First-principles data

SnTeO₄ (#30) / r2SCAN + SOC / r2SCAN+SOC band gap: 2.18 eV
C₂₃H₂₂O₅ (#1) / r2SCAN + SOC / r2SCAN+SOC band gap: 2.72 eV
C₇H₅FN₂S (#14) / r2SCAN + SOC / r2SCAN+SOC band gap: 3.50 eV
RhAsP (P21/c) / r2SCAN + SOC / r2SCAN+SOC band gap: 0.23 eV
chalcopyrite-ordered InGaAs₂ / r2SCAN + SOC / r2SCAN+SOC band gap: 0.43 eV; vs measured: Ga0.5In0.5As (alloy, F-43m): band gap = 0.75 eV
RbInH2 (Pnma) / r2SCAN + SOC / r2SCAN+SOC band gap: 1.70 eV
LiTlZnS₂ (#119) / r2SCAN + SOC / r2SCAN+SOC band gap: 1.87 eV
Zr₂FePdSb₂ (#122) / r2SCAN + SOC / r2SCAN+SOC band gap: 0.86 eV
C₂₀H₁₄F₂ (#14) / r2SCAN + SOC / r2SCAN+SOC band gap: 2.54 eV
C₁₈H₃₂CdN₆O₆S₂ (#2) / r2SCAN + SOC / r2SCAN+SOC band gap: 2.83 eV
C14H17IO3 (P-1) / r2SCAN + SOC / r2SCAN+SOC band gap: 4.02 eV
Sr5Cr2N7 (P-1) / r2SCAN + SOC / r2SCAN+SOC band gap: 1.11 eV